Simulation summary

Pd2P (space group Fm-3m), (111) surface, 19.6 Å film / r2SCAN+D3(BJ)-ATM / D(E) averaged from about 0.2 eV below to about 0.2 eV above E_F 0.609 states/eV per atom
monoclinic IKO3 (010) (space group P21/m), thickness t = 6.4 Å / vdW-DF2 / computed smallest direct gap 3.935 eV [lab value: bulk IKO3 (P1): optical gap 4.02 eV (single crystal, 298 K, optical absorption edge)]
NaMoO3F (space group P21/m), (010) surface, 3.7 Å film / r2SCAN / average nearest-neighbor distance ⟨d_NN⟩ 1.866 Å / distance between the top and bottom atomic planes of the slab 5.285 Å / separation of the closest pair of atoms 1.689 Å
orthorhombic Ca2Ge3MgPt4 (space group C222), Cu_{Pt} defect (site 2 of 3), substituted fraction x = 1/12 / PET-OMat-S (machine-learned potential) (remark: doubtful) / ΔE_sub 0.91 eV